With HSE, we obtain for La2RhCo3As4 in P-4m2 (remark: doubtful: it includes the strain energy of another functional's geometry) a formation enthalpy of -0.87 eV per atom.
Calculations on rhombohedral Y₂O₃ in R-3c with MACE-MPA-0 (machine-learned potential) yield a formation enthalpy of -3.66 eV per atom. As measured, Y2O3 (Ia-3) has a formation enthalpy of -1906 kJ/mol (298 K).
Calculations on tetragonal Na₃BrI₂ in I4/mmm with PET-OMAD-S (machine-learned potential) yield a formation enthalpy of -1.46 eV per atom.
Calculations on trigonal Co₂NiSi₃ in P-3m1 with AM05 (remark: doubtful: it includes the strain energy of another functional's geometry) yield a formation enthalpy of -0.56 eV per atom.
Calculations on monoclinic CsRbPbCd₂Se₄ in Cm with PET-OMAD-S+D3(BJ) (machine-learned potential) yield a formation enthalpy of -0.80 eV per atom.
With r2SCAN+SOC, we obtain for monoclinic TiIrAu in C2/m (remark: doubtful: it includes the strain energy of another functional's geometry) a formation enthalpy of -0.60 eV per atom.
Calculations on monoclinic TaWN₂ in Pc with r²SCAN yield a formation enthalpy of -0.75 eV per atom.
Calculations on monoclinic Cu₈Sn₃ in C2/m with HSE yield a formation enthalpy of 0.01 eV per atom.
With DFT-LDA, we obtain for an ultrathin sheet of tetragonal Nb₂Se in P4/nmm (1 layer) (remark: doubtful: it includes the strain energy of another functional's geometry) a formation enthalpy of -0.51 eV per atom.
With r2SCAN+D3(BJ), we obtain for SbAsO3 in P21/c a formation enthalpy of -1.37 eV per atom.
Calculations on trigonal BaBi₂O₆ in P-31m with r2SCAN+rVV10 yield a formation enthalpy of -1.55 eV per atom.
With HSE, we obtain for orthorhombic La₂RhSn₄ in Amm2 (remark: doubtful: it includes the strain energy of another functional's geometry) a formation enthalpy of -0.85 eV per atom.
Calculations on hexagonal ScZrCu₄Ga₂ in P-6m2 with HSE (remark: doubtful: it includes the strain energy of another functional's geometry) yield a formation enthalpy of -0.38 eV per atom.
Calculations on monoclinic CaIn₂Te₂S₂ in C2 with GAM (remark: doubtful: it includes the strain energy of another functional's geometry) yield a formation enthalpy of -0.55 eV per atom.
Calculations on tetragonal IrAuSn₄ in P4/mmm with HSE (remark: doubtful: it includes the strain energy of another functional's geometry) yield a formation enthalpy of -0.22 eV per atom.
With HSE, we obtain for tetragonal CsCo₂P₂ in I4/mmm (remark: doubtful: it includes the strain energy of another functional's geometry) a formation enthalpy of -0.35 eV per atom.
Calculations on rhombohedral NaYTl₂Cl₆ in R-3 with GGA-PBEsol yield a formation enthalpy of -1.73 eV per atom.
With PET-OMAD-S (machine-learned potential), we obtain for YSc2Hf3CN5 in Cm a formation enthalpy of -1.86 eV per atom.
Calculations on triclinic La₄In₃GaO₁₂ in P-1 with TM (remark: doubtful: it includes the strain energy of another functional's geometry) yield a formation enthalpy of -2.70 eV per atom.
Calculations on tetragonal Zr₂NbBi in P4/mmm with GGA-PBEsol yield a formation enthalpy of -0.24 eV per atom.
With r²SCAN, we obtain for trigonal YGaN₂ in P3m1 a formation enthalpy of -1.03 eV per atom.
Calculations on orthorhombic TiIr₅ in Cmmm with optPBE-vdW (remark: doubtful: it includes the strain energy of another functional's geometry) yield a formation enthalpy of -0.45 eV per atom.
Calculations on trigonal YPd₂ZnGa₂ in P-3m1 with optPBE-vdW (remark: doubtful: it includes the strain energy of another functional's geometry) yield a formation enthalpy of -0.65 eV per atom.
Calculations on monoclinic Ti₄V₂Co₅Ir in Cm with PET-OMat-S (machine-learned potential) yield a formation enthalpy of -0.36 eV per atom.
With r²SCAN, we obtain for trigonal KV₂Br₆ in P-31m a formation enthalpy of -1.52 eV per atom.
Calculations on trigonal MnNi₃Zn₂ in P-3m1 with MACE-MPA-0 (machine-learned potential) yield a formation enthalpy of -0.20 eV per atom.
With vdW-DF3-opt2, we obtain for monoclinic Zn₃GaAlN₄ in Cc (remark: doubtful: it includes the strain energy of another functional's geometry) a formation enthalpy of -0.41 eV per atom.
With PET-OMat-S (machine-learned potential), we obtain for Ta3Nb4C3N4 in P3m1 a formation enthalpy of -0.82 eV per atom.
Calculations on LiVSe2 in R3m with DFT-LDA (remark: doubtful: it includes the strain energy of another functional's geometry) yield a formation enthalpy of -0.99 eV per atom.
Calculations on monoclinic Sc₂Te₃ in P2₁/m with GGA-PBEsol yield a formation enthalpy of -1.22 eV per atom.
Calculations on triclinic Ca₂AlCrF₁₀ in P-1 with HSE yield a formation enthalpy of -3.70 eV per atom.
With GGA-PBEsol, we obtain for cubic Ti₅Cu₃ in Im-3m a formation enthalpy of 0.00 eV per atom.